{"formula": "4H-carborundum", "case": "(F_C + Mg_Si) complex, 4H polytype, charge 0, spin 1/2, on the hexagonal site of C and the quasi-cubic site of Si, about C1 symmetry, nucleus: Si with 4 C at 1.88 to 1.89 Å, 2.92 Å from the atom with the most spin", "xc": "DD-PBE0 on HSE06 geometries", "remark": "this charge is never the stable one; the isotropic part lacks core polarization", "²⁹Si a_iso [MHz]": -35.1, "²⁹Si anisotropic HFCC A_aniso (A∥ = A_iso + 2A_aniso) [MHz]": -2.38}
{"formula": "diamond cubic elemental silicon", "sg": "Fd-3m", "case": "(Te_Si + V_Si) complex, charge 0, spin 1, about C3v symmetry, nucleus: Si with 4 Si at 2.36 Å, 3.95 Å from the atom with the most spin, mean of 3 alike", "xc": "DD-PBE0 on HSE06 geometries", "remark": "the ground state is unsure; the isotropic part lacks core polarization", "²⁹Si a_iso [MHz]": -8.32, "²⁹Si anisotropic HFCC A_aniso (A∥ = A_iso + 2A_aniso) [MHz]": -1.53}